DFT results

r2SCAN+rVV10 predicts that anti-Ruddlesden–Popper Ca₄Bi₂O has a bulk modulus K of 51 GPa.